DFT results

Q: What does r²SCAN+U+rVV10 give for Cu2(SeO2)(SeO4)2 in P1?
A: The V/N is 13.8 Å³/atom.

Task: estimate the r²SCAN+rVV10 result for orthorhombic Cs3Pt4Sn2 in Fmm2, orthorhombic (remark: the magnetic order is undecided).
Answer: magnetic moment per atom 0.07 μ_B/atom

Task: estimate the DFT-r2SCAN result for rhombohedral Ti9C8 in R-3, rhombohedral.
Answer: magnetic moment per atom 0.00 μ_B/atom

Task: estimate the HSEsol result for monoclinic In23NbSb8S48 in Pm, monoclinic.
Answer: magnetic moment per atom 0.00 μ_B/atom

Q: What does DFT-HSE06 give for orthorhombic BaLu2O4 in Pnma, orthorhombic?
A: The calculated smallest direct band-gap energy Eg,dir is 4.71 eV, the calculated band gap including spin-orbit coupling is 4.69 eV, the density ρ is 8.78 g/cm³ and the decomposition energy ΔEd (compound minus competing phases) is 0 meV atom⁻¹.

Q: What does DFT-r2SCAN give for cubic Hf3NbO in Pm-3m, cubic?
A: The ΔHf is -1.08 eV atom⁻¹.

Task: estimate the DFT-HSE06 result for monoclinic NaLiCaSiTe4 in P2_1/m, monoclinic.
Answer: calculated band gap 1.63 eV

Q: What does r²SCAN+rVV10 give for hexagonal CaHgCdF6 in P-6, hexagonal?
A: The V/N is 12.0 Å³/atom.

Task: estimate the DFT-PBEsol result for the (11-21) surface of LaNiZn in P-62m (another cut, no spin).
Answer: surface energy 1.14 J/m²

Task: estimate the r²SCAN+rVV10 result for orthorhombic MgNiCu2Sb2 in I2_12_12_1, orthorhombic.
Answer: density ρ 7.14 g/cm³, decomposition energy ΔEd (compound minus competing phases) 78 meV atom⁻¹, cohesion energy 3.61 eV atom⁻¹ and total density of states (TDOS) at EF 0.38 per eV per atom

Q: What does DFT-r2SCAN give for monoclinic AcAsS in P2_1/m, monoclinic?
A: The density ρ is 6.93 g/cm³, the decomposition energy ΔEd (compound minus competing phases) is -84 meV atom⁻¹ and the cohesion energy is 5.01 eV atom⁻¹.

Task: estimate the r²SCAN+rVV10 result for monoclinic Ra3SnSi3Se in C2/m, monoclinic.
Answer: shear modulus of elasticity 21 GPa and modulus of elasticity 52 GPa